Calculated properties

1. peroxide O-O bond arising from self-trapping of holes (net charge +2) in low-density InGaZnO4 glass (ρ = 5.53 g·cm⁻³), in a few-Å radius around a VBM O site, initial first shell: 3 Zn at 1.92, 1.93, 2.03 Å and 1 In at 2.13 Å: DFT (r2SCAN) (remark: a learned potential made the glass; not checked against measurements, and a related check on crystals missed; one site in one model; the holes would rather be in the valence band) transition level below conduction band (+2/0) 1.76 eV, transition level above valence band (+2/0) -0.40 eV